Computed values

## trigonal tantalum disilicide [P3112, no. 151], Cr_Ta center, sublattice concentration 1/9
r²SCAN results
cell length a: 4.738 Å
unit cell dimension c: 6.531 Å
average distance from the dopant site to its 10 nearest neighbors: 2.624 Å
change in cell volume per atom: -1.883 %